Computed values

* ordered Sc₀.₃₇₅In₀.₃₇₅Ga₀.₂₅N (space group P2/m, #10), tin dopant on a gallium site (site 2 of 2), sublattice concentration 1/4: PET-OMat-S (machine-learned potential) substitution energy 1.0 eV
* CV₂ (space group P3̄m1, #164), yttrium dopant on a vanadium site, sublattice concentration 1/18: r2SCAN+SOC substitution energy 3.0 eV
* delafossite PdCoO2 (space group R-3m), Na substituting for Pd, 1 in 7: hybrid DFT (HSE06) substitution energy -0.3 eV
* CuAl7 (space group Cm), Pb substituting for Al (next to 8 Al and 4 Cu), 1 in 42: DFT (LDA) (remark: doubtful: it includes the strain energy of another functional's geometry) substitution energy 1.3 eV
* RaS₂ (space group C2/c, #15), arsenic dopant on a sulfur site, sublattice concentration 1/16: DFT (r2SCAN) substitution energy 1.8 eV
* V₂MoAu (space group P4/mmm, #123), zinc dopant on a gold site, sublattice concentration 1/8: hybrid DFT (HSE06) substitution energy -0.1 eV
* 4H-tin(IV) sulfide (space group P6₃mc, #186), bismuth dopant on a sulfur site (site 2 of 2), sublattice concentration 1/16: DFT (LDA) (remark: doubtful: it includes the strain energy of another functional's geometry) substitution energy 1.9 eV
* K2SiAs2 (space group Ibam), Ga substituting for Si, 1 in 10: DFT (LDA) substitution energy 0.3 eV
* PtSbTe (space group P2₁3, #198), bismuth dopant on a platinum site, sublattice concentration 1/8: SevenNet-0 (machine-learned potential) substitution energy 1.5 eV
* MgGa₂Se₂Te₂ (space group P1, #1), calcium dopant on a magnesium site, sublattice concentration 1/5: rev-vdW-DF2 (remark: doubtful: it includes the strain energy of another functional's geometry) substitution energy -0.9 eV
* Al₇P₂As₅ (space group I4̄m2, #119), zinc dopant on an aluminum site (site 2 of 4), sublattice concentration 1/14: DFT-PBEsol substitution energy 1.3 eV
* PtNi₃GeSi₃ (space group R3, #146), palladium dopant on a platinum site, sublattice concentration 1/4: DFT (r2SCAN) substitution energy 0.1 eV